Within r2SCAN meta-GGA, IrV2O6 [Cmmm] is found to have a volumetric mass density of 7.16 g/cm³, an energy above the convex hull of competing phases of 36 meV/atom, a cohesive energy (E_coh) of 5.77 eV per atom and an electronic DOS g(EF) of 0.33 per eV per atom. Within r2SCAN+U, AgCrVO4 [P1] is found to have a volumetric mass density of 4.81 g/cm³ and an energy above the convex hull of competing phases of 172 meV/atom. Within r2SCAN+rVV10, GeTa2Te6 [P21/c] is found to have a volumetric mass density of 7.80 g/cm³, an energy above the convex hull of competing phases of 108 meV/atom, a cohesive energy (E_coh) of 4.20 eV per atom and an electronic DOS g(EF) of 0.19 per eV per atom. MnSnS2 [Pnma] was studied in r2SCAN+rVV10, where its volumetric mass density equals 4.25 g/cm³, its energy above the convex hull of competing phases equals 35 meV/atom and its cohesive energy (E_coh) equals 4.05 eV per atom. CsFe12Si16O48 [C2] was studied in r2SCAN+U+rVV10, where its volumetric mass density equals 3.40 g/cm³ and its energy above the convex hull of competing phases equals 31 meV/atom. Within r2SCAN meta-GGA, MgFe2Ni3Sb3 [Imm2] is found to have a volumetric mass density of 7.29 g/cm³, an energy above the convex hull of competing phases of 59 meV/atom, a cohesive energy (E_coh) of 3.83 eV per atom and an electronic DOS g(EF) of 0.47 per eV per atom. Ag2Hg2GeO5 [C2] was studied in r2SCAN+rVV10, where its volumetric mass density equals 8.53 g/cm³, its energy above the convex hull of competing phases equals 26 meV/atom and its cohesive energy (E_coh) equals 3.39 eV per atom. Within r2SCAN+U, YMoO3 [Pnma] is found to have a volumetric mass density of 6.25 g/cm³ and an energy above the convex hull of competing phases of -22 meV/atom.